Computed values

* V_O near the SiO₂/Al₀.₂₅Ga₀.₇₅N interface on the polar faces of Al₀.₂₅Ga₀.₇₅N, 3.6 Å into the a-SiO₂ layer from interface 1 with the (0001) metal face of Al₀.₂₅Ga₀.₇₅N, bonded to 2 Si: hybrid DFT (HSE06) (remark: one site in one model; this method missed its lab check) +1/0 trap level above the valence band edge of amorphous SiO₂ 4.03 eV, CTL (+1/0) depth below the a-SiO₂ CBM 3.44 eV
* Zn on Si's site near the interface of amorphous SiO2 on amorphous InGaZnO4 (model 2), 1.6 Å into the amorphous SiO2 from interface 2, at a site bonded to 4 O: hybrid DFT (HSE06) (remark: one site in one model; a metastable level; includes a wider rearrangement of the stack; not converged with the cell's size; this method missed its lab check) -1/-2 trap level above the valence band edge of amorphous SiO₂ 1.76 eV, CTL (-1/-2) depth below the a-SiO₂ CBM 5.72 eV